Calculated properties

monoclinic Y₅ScNi₂Zn₄ (C2/m); DFT-PBEsol (remark: doubtful: the cell and its end members may not have kept one structure); Sc₃NiZn₂–Y₃NiZn₂ mixing energy (Cmmm endmembers as reference) 16.55 meV atom⁻¹